cubic AuAl2 (Fm-3m), fluorite lattice, pulled along [111], free to deform laterally and in shear
functional: r²SCAN
separation of the gold–aluminum neighbours most extended by the load at 0% applied tensile strain: 2.600 Å
separation of the gold–aluminum neighbours most extended by the load at 1% applied tensile strain: 2.612 Å
separation of the gold–aluminum neighbours most extended by the load at 2.5% applied tensile strain: 2.629 Å
separation of the gold–aluminum neighbours most extended by the load at 5% applied tensile strain: 2.665 Å
separation of the gold–aluminum neighbours most extended by the load at 7.5% applied tensile strain: 2.706 Å
separation of the gold–aluminum neighbours most extended by the load at 10% applied tensile strain: 2.749 Å